Computed values

rhombohedral ordered MnS0.5Se0.5 in No. 166, neutral Se-on-Mn antisite defect, 28-atom supercell, elemental reference states
functional: LAK
remark: doubtful: it includes the strain energy of another functional's geometry
defect formation energy: 6.76 eV

monoclinic GaIn4ScN6 in No. 12, neutral native N interstitial, 24-atom supercell, elemental reference states
functional: MACE-MPA-0 (machine-learned potential)
defect formation energy: 2.06 eV